Computed values

formula & case & theory & remark & initial-state Zn 2p BE shift vs. pristine bulk (one atom, 4.3 Å from defect center) [eV] \\
\hline
zinc-blende ZnSe & H in an interstitial position, net charge +1 e & r2SCAN & such values missed their lab check, which had only other elements & 0.35 \\